{"compound": "ScAl2YO6", "space_group": "No. 1", "method": "GGA-PBEsol", "ε(0)": 18}